Computed values

- interstitial O near the a-SiO2/a-InGaZnO4 interface (model 2), 6.3 Å into the amorphous InGaZnO4 from interface 2, bonded to 1 Ga + 1 In + 1 Zn at charge +2, bonded to 1 Ga + 1 In + 1 Zn at charge -2: HISS (remark: one site in one model; a metastable level in HSE06; the glass itself may hold the carrier; the defect moves or rebonds away from this site; its depth differs with its charge; the same calculation in HSE06 missed its lab check) thermodynamic transition level ε(0/-1) relative to the valence band maximum of amorphous InGaZnO4 2.75 eV